{"formula": "monoclinic BiPTa2O4Se4", "sg": "Cm, #8", "xc": "MACE-MPA-0 (machine-learned potential)", "average volume per atom [Å3/atom]": 22.0}
{"formula": "Fe2CoMn", "sg": "P4/mmm", "case": "(110) surface, 3.9 Å film", "xc": "r2SCAN", "magnetization M [μB/atom]": 2.81}
{"formula": "GeSSe", "case": "sheet, under -1% of biaxial strain in its plane", "xc": "HSE06", "remark": "doubtful", "ionization potential (IP) [eV]": 6.08}
{"formula": "rhombohedral Au2In3Sn", "sg": "R3m, #160", "case": "point defect Au_In^0 (site 1 of 3), simulation box of 24 atoms", "xc": "PBEsol", "D(E) averaged from about 0.4 eV below to about 0.4 eV above EF [states/eV per atom]": 0.352}